Simulation summary

We ran DD-PBE0 on HSE06 geometries on Tl at a substitutional site in Si (charge 0, spin 1/2, about C3v symmetry, nucleus: Si with 4 Si at 2.33 to 2.36 Å, 2.33 Å from the atom with the most spin, mean of 3 alike) (remark: probably depends on the cell's size; the isotropic part lacks core polarization) and found that its isotropic hyperfine interaction with the ²⁹Si nucleus is 3.32 MHz and its axial component b of the ²⁹Si hyperfine tensor (A∥ = a + 2b) is -2.39 MHz.
We ran PBEsol on HSE06 geometries on the Ti-vacancy pair (Ti_{Si}–Vac_{Si}) in 4H-SiC (4H polytype, charge -2, spin 1, on the hexagonal site of Si and the quasi-cubic site of Si, about Cs symmetry, nucleus: Si with 4 C at 1.83 to 1.91 Å, 1.83 Å from the atom with the most spin, mean of 2 alike, the 2nd highest in isotropic coupling's size of 3 such) (remark: the isotropic part lacks core polarization) and found that its isotropic hyperfine interaction with the ²⁹Si nucleus is 9.39 MHz and its axial component b of the ²⁹Si hyperfine tensor (A∥ = a + 2b) is -0.40 MHz.